Calculated properties

rev-vdW-DF2 gives the band of the bend of CH bonded to two C and Hf (the 5th highest in wavenumber of 5 such; 3 modes per cell) at the reacting site before the step O-Hf(C5H5)(NMe2)2* → O-HfH(C5H5)(NMe2)* + MeN=CH2 (earlier: HfCp(NMe2)3 binds at O-H and loses NMe2 as HNMe2) on hydroxylated (101) face of α-cristobalite SiO₂ with 4.9 OH nm⁻² present as single silanols (1.6 nm² cell) (remark: not checked against measurements) an I_IR per cell (E ⊥ surface) of 38 km/mol.